DFT results

beta-gallium monosulfide, [11-20] axis strained uniaxially by +1.5%
functional: rev-vdW-DF2
theoretical minimum direct band gap: 1.298 eV
experiment: unstrained GaS (P63/mmc): smallest direct gap 2.83 eV (single crystal, 298 K, E0 reflection peak at zone centre, possibly excitonic, same for both polarizations)

CuAl2S3I (#8), [100] axis strained uniaxially by +1.5%
functional: HSE03
theoretical minimum direct band gap: 2.630 eV